First-principles data

Within DD-r²SCANH, LaInF6 (space group Fm-3m) is found to have a calculated smallest direct gap of 12.18 eV.